Computed values

amorphous form of InGaZnO4, Zn atom (neighbours O at 1.83, 1.86 and 1.97 Å; nearest metal Zn at 2.76 Å; 3.94 Å from the defect) at interstitial H (charge +1; as a hydroxyl; nearest metals Zn at 2.6 Å, In at 2.6 Å, Ga at 2.6 Å, In at 2.7 Å and Zn at 2.8 Å) | LAK ΔSCF on r2SCAN geometries (remark: not checked against measurements; a learned potential made the glass; includes a lasting rearrangement of the glass; without the cell's charged background, about 0.2 eV higher per unit of positive charge) | ΔBE(Zn 2p) relative to the Zn mean in the defect-free film 0.65 eV
ZrSi2 (Cmcm), W on Si's site, the lowest of the inequivalent sites | DFT-r2SCAN | QTAIM atomic charge q(W) -0.24 e | local magnetic moment on W 0 μ_B | defect relaxation volume 6.1 Å3 | nearest W–Si separation 2.63 Å | nearest W–Zr separation 2.75 Å
bare anatase TiO2(101), I atom (bonded to Si, and to Ti of the surface; one of 2 alike) of intact adsorbed SiH2I2, coverage 0.86 per nm² | r2SCAN ΔSCF on r2SCAN+rVV10 geometries (remark: not checked against measurements; at best metastable, as a reacted form is lower) | I 3d5/2 XPS chemical shift referenced to the I atom bonded to Si in the free SiH2I2 molecule -0.43 eV | ΔBE_initial(I 3d5/2) vs. I bonded to Si in SiH2I2(g) 0.78 eV | final-state relaxation contribution to the I 3d5/2 chemical shift from iodine bonded to silicon in the free SiH2I2 molecule -1.21 eV
(111) surface of nickel with one adatom, reaction NiCl2(N2H4)* + N2H4(g) → NiCl2(N2H4)2* at the added Ni atom (originally bonded to 3 Ni), 1.30 nm² cell | RPBE//r2SCAN+rVV10 (remark: not checked against measurements; a state may be metastable) | reaction energy of the ligand's uptake -0.17 eV
the gas-phase dissociative electron attachment e⁻ + Ta(NtBu)(NH2) → Ta(NtBu) + NH2⁻ | CCSD(T)//ωB97X-D3(BJ) (remark: not checked against measurements; spin-contaminated) | thermodynamic threshold energy at 0 K 3.37 eV
a bilayer of PtSSe (S-Pt-Se from the bottom) on HfS2 midway between AbC AbC and AbC BcA stacking, sites lettered from the bottom, anions in capitals, strained to a common lattice | HSE06-D3(BJ) on r2SCAN+rVV10 geometries (remark: not checked against measurements) | out-of-plane potential difference (top minus bottom, in vacuum) 719.1 mV
α-cristobalite SiO2(101) with 4.9 single silanols per nm², band of the antisymmetric Si-O stretch of O bonded to Mg and two Si (mixed with the bend of OH bonded to Si; 2 modes per cell) at the reacting site before the step Mg-O-H* + HfCl4 → Mg-O-HfCl3* + HCl (earlier: MgCp2 binds at O-H and loses Cp as CpH, then H2O replaces the grafted group's Cp with OH, releasing CpH), 1.6 nm² cell | DFT-PBEsol (remark: such values missed their lab check in r2SCAN+rVV10; other bonds also changed, which the equation doesn't show) | harmonic freq. (intensity-weighted avg.) 967 1/cm
V at the Cu(111)/TiN(111) coincidence interface with Ti-terminated TiN, one solute atom per 0.66 nm², matched at 4:3 surface cells, rotated by 30°, TiN strained by -2.4% and -2.4% | DFT-r2SCAN (remark: this method missed its lab check; an idealized interface, with no sites tried inside the TiN; the conductor would break within itself first) | solute-induced change in the work of separation per solute atom in the Rice-Wang model, solute on the Cu side after fracture (negative = embrittling) 0.43 eV | work of separation with solute minus that without, per area (solute on the Cu side of the fracture) 0.10 J/m²
amorphous oxide of In and Zn in the atomic ratio 1:5, O atom (bonded to 2 In and 1 Zn; to 2 In and 2 Zn without the defect; 2.31 Å from the defect) at an O vacancy (charge 0; the missing O was bonded to 2 In and 2 Zn; nearest metals In at 1.2 Å, Zn at 2.0 Å, In at 2.5 Å, Zn at 2.7 Å and Zn at 3.6 Å) | DFT-r2SCAN (remark: such values missed their lab check; a learned potential made the glass) | C_Q(¹⁷O) 4.97 MHz | asymmetry parameter η of the electric field gradient tensor 0.48
aluminum nitride, interstitial H paired with a Zr dopant on an Al site, charge +1, spin 1/2, about Cs symmetry, nucleus: Al with 4 N at 1.88 to 1.90 Å, 3.63 Å from the atom with the most spin | PBEsol on HSE06 geometries (remark: this charge is never the stable one; the sign means little, as η is near 1) | ²⁷Al C_Q -1.61 MHz
Si-rich a-SiN:H with 13 at.% H (Si52N56H16 model), reaction Si-H + HBr → Si-Br + H2 of one molecule with one Si-H bond, at one 1.49 Å bond picked as typical, with the attacked Si bonded to 2 H and 2 N, and the leaving H to 1 Si | transition-state theory on r2SCAN+rVV10 (remark: not checked against measurements; the glass is a bond-switching model; no tunnelling or back reaction) | log₁₀(k_0/s⁻¹) at 25 °C, with the zero-point term absorbed into the prefactor k_0 13.6 | log₁₀ k (k in s⁻¹, from the reactant complex, 400 °C) 11.4 | log10 of the reaction rate per bond in s⁻¹ at 400 °C, in equilibrium with the gas at 1 bar -5.1 | log₁₀(k_0/s⁻¹) at 400 °C, with the zero-point term absorbed into the prefactor k_0 13.4 | log₁₀ k (k in s⁻¹, from the reactant complex, 900 °C) 12.2 | log10 of the reaction rate per bond in s⁻¹ at 900 °C, in equilibrium with the gas at 1 bar -0.6
diniobium nitride (P-31m), V impurity, rich limits set by the pure elements or spontaneous vacancies, ignoring other compounds | DFT-r2SCAN (remark: not checked against measurements) | equilibrium E_a for interstitial diffusion from the ground-state site, Nb-rich 5.82 eV | equilibrium E_a for interstitial diffusion from the ground-state site, N-rich 7.39 eV
monoclinic hafnium oxide (P21/c), interstitial Li paired with a Sc dopant on a Hf site, in its lowest form at each charge | DD-r2SCAN (remark: not checked against measurements) | minimum principal component of the elastic dipole tensor for q = 0 (positive = expansive) -2.6 eV | P_2 (q = 0), elastic dipole tensor eigenvalue with P_1 ≤ P_2 ≤ P_3 (positive for expansion) 0.4 eV | P_1 in the 0 charge state (elastic dipole principal values ordered P_1 ≥ P_2 ≥ P_3, positive for dilatation of the crystal) 7.7 eV
germanium, Ir substitutional, in its lowest form at each charge | DD-r2SCAN (remark: the spin is unsure) | relaxation volume for q = -1, E_F at the VBM -2.8 Å3 | relaxation volume for q = -1, E_F at the CBM -10.5 Å3 | minimum dE_f/dε over defect orientations for biaxial tensile strain in the (001) plane, q = -1, E_F at the VBM -54 meV/% | maximum dE_f/dε over defect orientations for biaxial tensile strain in the (001) plane, q = -1, E_F at the VBM 52 meV/% | strain sensitivity of the defect formation energy under [110] uniaxial tensile stress, signed minimum over orientations (q = -1, Fermi level at VBM) -104 meV/% | upper limit over orientations of the formation energy vs. tensile strain slope, uniaxial stress along [110], charge -1, Fermi energy at the valence band edge 51 meV/%
cobalt disilicide (Fm-3m), Al on Si's site near Si on Co's site | DFT-r2SCAN | distance from the Al defect atom to the nearest Si site of the perfect lattice 0.11 Å
zinc-blende GaAs (F-43m), Ga on As's site next to S on As's site, charge 0, spin 1/2, about C1 symmetry, nucleus: As with 4 Ga at 2.45 to 2.51 Å, 3.95 Å from the atom with the most spin | DD-PBE0 on HSE06 geometries (remark: sensitive to the k-mesh) | atomic spin population (Voronoi partitioning) 0.060 electrons